First-principles data

## Cd2Si2PSbAs2 (C2)
r²SCAN+D4+SOC results
mean atomic volume: 24.4 Å³/atom

## Pt2AgB (Cmmm)
r²SCAN results
mean atomic volume: 14.7 Å³/atom

## Ti5HfCN5 (P3m1)
r²SCAN results
mean atomic volume: 10.0 Å³/atom

## CaLaNi2Si4 (Amm2)
GGA-PBEsol results
mean atomic volume: 17.0 Å³/atom

## In3AlP4 (R3m)
GFN1-xTB (tight binding) results
mean atomic volume: 25.1 Å³/atom

## Zr4Nb4AlGa3 (Amm2)
HSE12s results
mean atomic volume: 18.9 Å³/atom

## ScRuCo2C (P4/mmm)
r²SCAN results
mean atomic volume: 11.8 Å³/atom

## H2InBr5 (P1)
rVV10 results
mean atomic volume: 27.8 Å³/atom

## Sr4AgAu3Bi4 (Cm)
GGA-PBEsol results
mean atomic volume: 28.4 Å³/atom

## PtLi2Cu4 (I4/mmm)
r²SCAN+SOC results
mean atomic volume: 13.5 Å³/atom

## Rb3TlIn4Se4 (Cm)
Hartree-Fock results
mean atomic volume: 36.7 Å³/atom

## Ba2AuAs (Fm-3m)
optB88-vdW results
mean atomic volume: 31.5 Å³/atom